DFT results

compound & symmetry & method & result \\
\hline
hexagonal Ga5IrSc3 & P-62m & r²SCAN & ρλ product along the least favorable axis 24.1 ×10⁻¹⁶ Ω m² \\
Sc(OH)3 & R-3 & r²SCAN shifted to the HSE06 gap & n_⊥c (λ = 589 nm) 1.71; refractive index along the c axis at 589 nm 1.72 \\